Computed values

CuNbO3 (P21/c) (+2% biaxial strain in the (001) plane, other dimensions held) was studied in DFT (r2SCAN), where its average nearest-neighbor distance ⟨d_NN⟩ equals 1.930 angstrom, its shortest bond length from O to its first coordination sphere equals 1.907 angstrom and its maximum distance from O to its first-shell neighbors equals 2.179 angstrom. Hg5Se4Te (Immm) (on the lattice of Sn5Se4Te) was studied in DFT (r2SCAN), where its average nearest-neighbor distance ⟨d_NN⟩ equals 2.917 angstrom and its ⟨d⟩ from the Hg site to its 6 NNs equals 3.049 angstrom. Within DFT (r2SCAN), Pb4SnS4Te (I4mm) (+1% uniaxial strain along [100], other dimensions held) is found to have an average nearest-neighbor distance ⟨d_NN⟩ of 2.833 angstrom, a shortest bond length from Te to its first coordination sphere of 3.156 angstrom and a maximum distance from Te to its first-shell neighbors of 3.216 angstrom. Within DFT (r2SCAN), wurtzite InN (P63mc) (+2.25% shear strain between [1-100] and [11-20]) is found to have an average nearest-neighbor distance ⟨d_NN⟩ of 2.160 angstrom, a shortest bond length from In to its first coordination sphere of 2.160 angstrom and a maximum distance from In to its first-shell neighbors of 2.171 angstrom.